First-principles data

crystal, space group, case, method, remark, extrinsic diffusion activation energy (fixed vacancy concentration) [eV]
MoN, "Pnma, #62", "Os diffusing by the vacancy mechanism, on the Mo site, paired with a V_Mo, axes b < c < a", PBEsol on r2SCAN geometries, "the same calculation in r2SCAN missed its lab check; the perfect host can distort, which makes this less sure", 2.93
RuSi, Pm-3m, "Sn migration by the vacancy mechanism, starting from Sn on Ru's site and a vacancy of Ru, whose lowest pair has Sn moved to Si's site", PBEsol on r2SCAN geometries, the same calculation in r2SCAN missed its lab check; may not be converged with the cell's size; an upper bound, 2.93
Ta2AlC, "P6_3/mmc, #194", "Ir diffusing by the vacancy mechanism, on the Al sublattice, in a pair with one Al vacancy", PBEsol on r2SCAN geometries, the same calculation in r2SCAN missed its lab check, 0.88
HfN, "Fm-3m, #225", "Os diffusing by the vacancy mechanism, on the N sublattice, in a pair with one N vacancy", DFT-r2SCAN, this method missed its lab check, 3.12
NiAl, Pm-3m, "Sn migration by the vacancy mechanism, starting from Sn on Ni's site and a vacancy of Ni, whose lowest pair has Sn moved to Al's site", optB86b-vdW on r2SCAN geometries, the same calculation in r2SCAN missed its lab check; an upper bound, 1.81
PtAl2, "Fm-3m, #225", "Ni diffusing by the vacancy mechanism, on the Al sublattice, in a pair with one Al vacancy", DFT-r2SCAN, this method missed its lab check, 0.94
ScAl, "Pm-3m, #221", "Zr diffusing by the vacancy mechanism, on the Sc sublattice, in a pair with one Sc vacancy", DFT-r2SCAN, "this method missed its lab check; the whole cell distorts, so it may depend on the cell's size", 1.50
HfB2, P6/mmm, "La migration by the vacancy mechanism, on Hf's site, paired with a vacancy of Hf", RPBE on r2SCAN geometries, the same calculation in r2SCAN missed its lab check; may not be converged with the cell's size, 6.08
CoSi2, "Fm-3m, #225", "Zn diffusing by the vacancy mechanism, on the Si sublattice, in a pair with one Si vacancy", RPBE on r2SCAN geometries, the same calculation in r2SCAN missed its lab check; a structure wasn't relaxed in its final electronic state; an upper bound, 1.18
Ti5Si3, "P6_3/mcm, #193", "Be diffusing by the vacancy mechanism, on the Ti sublattice, in a pair with one Ti vacancy", optB86b-vdW on r2SCAN geometries, the same calculation in r2SCAN missed its lab check; an upper bound, 2.31
NiSi, "Pnma, #62", "Rh diffusing by the vacancy mechanism, initial Rh substitution on the Si sublattice with an Si vacancy, most stable pair places Rh on a Ni site, setting b < a < c", optB86b-vdW on r2SCAN geometries, the same calculation in r2SCAN missed its lab check; may not be converged with the cell's size; an upper bound, 0.63
TiC, "Fm-3m, #225", "Ge diffusing by the vacancy mechanism, on the C sublattice, in a pair with one C vacancy", DFT-r2SCAN, this method missed its lab check, 2.55
W2C, "P-31m, #162", "Zn diffusing by the vacancy mechanism, on the W sublattice, in a pair with one W vacancy", DFT-r2SCAN, this method missed its lab check, 2.72
Ru2Al3, "I4/mmm, #139", "W diffusing by the vacancy mechanism, on the Ru sublattice, in a pair with one Ru vacancy", optB86b-vdW on r2SCAN geometries, the same calculation in r2SCAN missed its lab check; an upper bound, 2.88
IrO2, "P4_2/mnm, #136", "Bi diffusing by the vacancy mechanism, on the Ir sublattice, in a pair with one Ir vacancy", optB86b-vdW on r2SCAN geometries, the same calculation in r2SCAN missed its lab check, 4.08
RhAl, "Pm-3m, #221", "Os diffusing by the vacancy mechanism, starting from Os_Al + V_Al, lowest-energy pair with Os moved to the Rh site", RPBE on r2SCAN geometries, the same calculation in r2SCAN missed its lab check; an upper bound, 1.72
Mo3Si, Pm-3n, "Hf migration by the vacancy mechanism, on Mo's site, paired with a vacancy of Mo", optB86b-vdW on r2SCAN geometries, the same calculation in r2SCAN missed its lab check, 2.96
VN, "P-6m2, #187", "Ti diffusing by the vacancy mechanism, substituting for V, as a complex with a vacant V site", PBEsol on r2SCAN geometries, the same calculation in r2SCAN missed its lab check, 2.37
NbN, "P-6m2, #187", "Pd diffusing by the vacancy mechanism, on the N sublattice, in a pair with one N vacancy", DFT-r2SCAN, this method missed its lab check; an upper bound, 2.72
Ti2AlN, "P6_3/mmc, #194", "Ag diffusing by the vacancy mechanism, on the Al sublattice, in a pair with one Al vacancy", RPBE on r2SCAN geometries, the same calculation in r2SCAN missed its lab check, 0.73
WC, "P-6m2, #187", "Sc diffusing by the vacancy mechanism, on the W sublattice, in a pair with one W vacancy", PBEsol on r2SCAN geometries, the same calculation in r2SCAN missed its lab check; may not be converged with the cell's size, 3.29
Ni3Si, "Pm-3m, #221", "Cu diffusing by the vacancy mechanism, on the Ni sublattice, in a pair with one Ni vacancy", PBEsol on r2SCAN geometries, the same calculation in r2SCAN missed its lab check; an upper bound, 1.03
TaB2, P6/mmm, "Ag migration by the vacancy mechanism, on Ta's site, paired with a vacancy of Ta", optB86b-vdW on r2SCAN geometries, the same calculation in r2SCAN missed its lab check; an upper bound, 5.44
NbAl3, I4/mmm, "Ti migration by the vacancy mechanism, on Al's site, paired with a vacancy of Al", DFT-r2SCAN, this method missed its lab check; an upper bound, 1.21